When dissociation of adsorbed CF₃CHCHC(CF₃)O into CF₃CCHC(CF₃)O* and H* on Al-terminated θ-CuAl₂(001) is calculated with RPBE//rev-vdW-DF2 (remark: not checked against measurements; the surface itself rearranges), the reaction energy (each species adsorbed separately) is 0.64 eV.